* SrSi2 (R-3m), neutral Si vacancy, 36-atom cell, Si-rich: DFT-r2SCAN (remark: doubtful: it includes the strain energy of another functional's geometry) formation energy 2.69 eV
* WMoN (R3m), (11-20) surface, 4.3 Å film: DFT (LDA) density of states within about 0.2 eV of the Fermi level 0.805 states/eV per atom
* tetragonal LuBa<sub>2</sub>Cu<sub>3</sub>O<sub>6</sub> (#123), neutral point defect Vac<sub>Cu</sub> (4-fold site), periodic cell with 48 atoms: DFT-PBEsol density of states within about 0.4 eV of the Fermi level 0.419 states/eV per atom
* monoclinic Pt<sub>4</sub>GeSi<sub>3</sub> (#11), point defect Ag<sub>Pt</sub> (next to 2 Ge, 4 Pt and 4 Si), 12.5% Ag substitution: DFT-PBE density of states within about 0.4 eV of the Fermi level 0.291 states/eV per atom